CdHgZnTe3 (space group #8)
functional: r2SCAN meta-GGA
effective mass of electrons: 0.06 m_e

ordered PbZnS1.5Se0.5 (space group #156)
functional: AM05+U
mh* (harmonic average over directions): 0.737 m_e

Zr2Ti2CN3 (space group #166), biaxially strained by +1.5% in the (0001) plane
functional: r2SCAN meta-GGA
lattice parameter a: 3.193 Å
lattice constant c: 30.50 Å
mass per unit volume: 6.146 g cm⁻³
mean nearest-neighbor separation: 2.227 Å
shortest center-to-vertex distance in the C coordination polyhedron: 2.184 Å
d_max from C to its first coordination shell: 2.184 Å

Mg2PI (space group P3m1), on the lattice of Mg2PBr
functional: GW (G0W0@PBE)
calculated lowest direct bandgap: 3.784 eV

Sr2BiTaO6 (space group #38), at 1.5 gigapascals
functional: DFT (PBEsol)
lattice parameter a: 8.106 Å
b-axis length: 6.169 Å
mass per unit volume: 6.862 g cm⁻³
mean nearest-neighbor separation: 2.076 Å
shortest center-to-vertex distance in the Bi coordination polyhedron: 2.205 Å
relative volume change: -3.365 %

ZrW3O8 (space group P1), on the lattice of Hf3ZrO8
functional: DFT (PBEsol)
DOS near EF (about ±0.4 eV): 0.586 states/eV per atom

Pb2TiSnO6 (space group I4mm), -1.5% biaxial strain in the (001) plane, other dimensions held
functional: MACE-MPA-0 (machine-learned potential)
energy relative to the unstrained structure: 6.386 meV per atom
mean in-plane stress (negative in compression): -5.282 GPa

CsCu4As3 (space group #123)
functional: SCAN
calculated VBM–CBM gap: 0.00 eV

CdSc2Te4 (space group I-4)
functional: r2SCAN meta-GGA
remark: doubtful
effective mass of electrons: 0.57 m_e

Cu2GaScO4 (space group #164), at the lattice parameters of Cu2GaAlO4
functional: MS2
calculated VBM–CBM gap: 1.42 eV

LaSi2 (space group #212)
functional: r2SCAN meta-GGA
calculated VBM–CBM gap: 0.00 eV
experiment: LaSi2 (tetragonal, I41/amd): band gap 0 eV (a metal, no gap)

Ac2ZnSn (space group #225), biaxially strained by +1% in the (001) plane
functional: rSCAN
calculated VBM–CBM gap: 0.00 eV

VMo3 (space group #65)
functional: DFT (PBE)
mean atomic volume: 15.3 Å³/atom

C, 2D sheet, +3% equibiaxial in-plane strain
functional: rVV10
energy relative to the unstrained structure: 55.96 meV per atom
mean in-plane 2D stress (positive = tensile): 10.59 N/m

KFe2BiAs (space group I4mm), +2.25% biaxial strain in the (100) plane
functional: MACE-MPA-0 (machine-learned potential)
mean atomic volume: 22.8 Å³/atom

ordered MoS1.75Se0.25 (space group #8), uniaxially strained by +1.5% along [010]
functional: DFT (PBEsol)
calculated VBM–CBM gap: 0.71 eV

Cu2InAlTe4 (space group I-4), +2.4% uniaxial strain along [110]
functional: PET-OMAD-S (machine-learned potential)
energy relative to the unstrained structure: 2.783 meV per atom
uniaxial stress (tension positive): 1.315 GPa

Ta2O5 (space group Pbam)
functional: HSE06@PBE
calculated VBM–CBM gap: 4.83 eV
experiment: Ta2O5 (phase not stated): band gap 4.0 eV

CuC5N3H4S (space group #4), at 4 gigapascals
functional: PBE+D3(BJ)
remark: doubtful
effective mass of electrons: 2.80 m_e

BaInCrF7 (space group #15)
functional: PBE+U
net spin moment: 0.00 Bohr magnetons per atom

TiSn2Se6 (space group #12), uniaxially strained by -0.5% along [010]
functional: PBE+D3(BJ)
mean atomic volume: 23.9 Å³/atom

ordered InP0.25As0.25Sb0.5 (space group #160), +4.5% shear deformation between [1-100] and [0001]
functional: DFT (PBEsol)
mean nearest-neighbor separation: 2.664 Å
shortest center-to-vertex distance in the P coordination polyhedron: 2.544 Å
d_max from P to its first coordination shell: 2.653 Å

delta-AuSn
functional: DFT (PBEsol)
elastic Debye temperature θD: 168.9 K

Sn3SeTe2 (space group #164), biaxially strained by +2.4% in the (0001) plane, cell otherwise fixed
functional: PET-OMAD-S (machine-learned potential)
wavenumber of the lowest-lying optical phonon at the Brillouin zone centre (negative if imaginary): -41.49 cm^-1